First-principles data

Compound & Space group & Functional & Result \\
\hline
triclinic SnZnF$_{4}$ & P1 & r2SCAN & Bader volume averaged over Zn sites 8.8 Å^3; Bader volume averaged over Sn sites 22.5 Å^3; Bader volume averaged over F sites 14.0 Å^3 \\
orthorhombic SnPaLiSe$_{4}$ & Imma & r2SCAN+rVV10 & Bader volume averaged over Li sites 4.4 Å^3; Bader volume averaged over Pa sites 20.3 Å^3; Bader volume averaged over Sn sites 22.8 Å^3; Bader volume averaged over Se sites 38.4 Å^3 \\
hexagonal Y$_{6}$Sr$_{2}$RaO$_{12}$ & P$\bar{6}$ & r2SCAN & Bader volume averaged over Ra sites 26.2 Å^3; Bader volume averaged over Sr sites 16.3 Å^3; Bader volume averaged over Y sites 12.5 Å^3; Bader volume averaged over O sites 15.4 Å^3 \\
triclinic NbLi$_{4}$RbO$_{5}$ & P$\bar{1}$ & r2SCAN & Bader volume averaged over Rb sites 22.6 Å^3; Bader volume averaged over Li sites 2.9 Å^3; Bader volume averaged over Nb sites 9.4 Å^3; Bader volume averaged over O sites 15.7 Å^3 \\
Y3RhIr2InSn2 & Amm2 & r2SCAN & Bader volume averaged over Y sites 14.9 Å^3; Bader volume averaged over Rh sites 21.9 Å^3; Bader volume averaged over Ir sites 28.3 Å^3; Bader volume averaged over In sites 21.5 Å^3; Bader volume averaged over Sn sites 22.4 Å^3 \\
hexagonal CuHoGe & P6$_{3}$/mmc & r2SCAN & Bader volume averaged over Ho sites 16.2 Å^3; Bader volume averaged over Cu sites 16.4 Å^3; Bader volume averaged over Ge sites 23.4 Å^3 \\
tetragonal ZnPt$_{5}$Ti$_{4}$ & P4/mmm & r2SCAN & Bader volume averaged over Ti sites 9.7 Å^3; Bader volume averaged over Pt sites 20.4 Å^3; Bader volume averaged over Zn sites 10.6 Å^3 \\
Mg4GaSn3 & Pmm2 & r2SCAN & Bader volume averaged over Mg sites 7.9 Å^3; Bader volume averaged over Ga sites 34.5 Å^3; Bader volume averaged over Sn sites 41.5 Å^3 \\
tetragonal GaAgGeTe$_{4}$ & I$\bar{4}$ & r2SCAN+rVV10 & Bader volume averaged over Ag sites 24.7 Å^3; Bader volume averaged over Ga sites 18.4 Å^3; Bader volume averaged over Ge sites 20.8 Å^3; Bader volume averaged over Te sites 37.9 Å^3 \\
orthorhombic Zn$_{5}$MoZr$_{6}$ & Cmmm & r2SCAN & Bader volume averaged over Zr sites 16.3 Å^3; Bader volume averaged over Mo sites 24.1 Å^3; Bader volume averaged over Zn sites 19.9 Å^3 \\
triclinic C$_{8}$H$_{2}$O$_{3}$Br$_{2}$ & P$\bar{1}$ & r2SCAN+rVV10 & Bader volume averaged over C sites 8.8 Å^3; Bader volume averaged over H sites 5.5 Å^3; Bader volume averaged over O sites 17.4 Å^3; Bader volume averaged over Br sites 33.6 Å^3 \\
cubic FeMoGe & F$\bar{4}$3m & r2SCAN & Bader volume averaged over Mo sites 15.0 Å^3; Bader volume averaged over Fe sites 12.3 Å^3; Bader volume averaged over Ge sites 16.2 Å^3 \\
cubic IrFe$_{4}$W & F$\bar{4}$3m & r2SCAN & Bader volume averaged over W sites 15.0 Å^3; Bader volume averaged over Fe sites 10.3 Å^3; Bader volume averaged over Ir sites 18.4 Å^3 \\
orthorhombic AuLa$_{6}$Ge$_{2}$ & Immm & r2SCAN & Bader volume averaged over La sites 29.9 Å^3; Bader volume averaged over Au sites 39.8 Å^3; Bader volume averaged over Ge sites 30.2 Å^3 \\
ZrNb3V8 & P3m1 & r2SCAN & Bader volume averaged over Zr sites 15.0 Å^3; Bader volume averaged over Nb sites 17.7 Å^3; Bader volume averaged over V sites 14.6 Å^3 \\
tetragonal Sn$_{2}$Zn$_{2}$La & I4/mmm & r2SCAN & Bader volume averaged over La sites 25.5 Å^3; Bader volume averaged over Zn sites 17.9 Å^3; Bader volume averaged over Sn sites 29.0 Å^3 \\